First-principles data

Formula	Symmetry	System	Functional	Result
cubic tin disulfide	Fd-3m	-	PET-MAD-S 1.6 (machine-learned potential)	polycrystalline shear modulus in the Voigt-Reuss-Hill approximation 28.52 GPa; polycrystalline Young's modulus (Hill) 71.23 GPa; second-order elastic constant C11 72.45 GPa; second-order elastic constant C12 34.60 GPa; second-order elastic constant C44 37.55 GPa; VRH Poisson's ratio 0.249
AlMoCo6	P-6m2	-	EAM (force field)	polycrystalline shear modulus in the Voigt-Reuss-Hill approximation 36.65 GPa; polycrystalline Young's modulus (Hill) 101.2 GPa; second-order elastic constant C11 177.6 GPa; second-order elastic constant C12 143.1 GPa; second-order elastic constant C13 91.58 GPa; second-order elastic constant C33 274.2 GPa
tetragonal AlAs2In2P	I-4m2	same cell size and shape as In2GaPAs2	PBE	polycrystalline shear modulus in the Voigt-Reuss-Hill approximation 31.60 GPa; polycrystalline Young's modulus (Hill) 79.81 GPa; second-order elastic constant C11 104.8 GPa; second-order elastic constant C12 21.96 GPa; second-order elastic constant C13 41.69 GPa
tetragonal AgAl2Mn	P4/mmm	-	PET-OMat-S (machine-learned potential)	polycrystalline shear modulus in the Voigt-Reuss-Hill approximation 57.74 GPa; polycrystalline Young's modulus (Hill) 147.3 GPa; second-order elastic constant C11 238.2 GPa; second-order elastic constant C12 58.18 GPa; second-order elastic constant C13 70.09 GPa; second-order elastic constant C33 138.8 GPa